* Al-site Mn at the commensurate RuAl(110)/TaN(0001) heterointerface, with TaN in the WC structure type and Ta-terminated, one solute atom per 1.51 nm², matched at 6:10 surface cells, rotated by 24.7°, TaN strained by 1.6% and -0.5%: r2SCAN meta-GGA (remark: not checked against measurements; an idealized interface, with no sites tried inside the TaN; the host has moments that may be an artifact; the conductor would break within itself first) free-surface segregation energy from a substitutional site in bulk RuAl (negative if bound), solute on the RuAl fracture surface -0.09 eV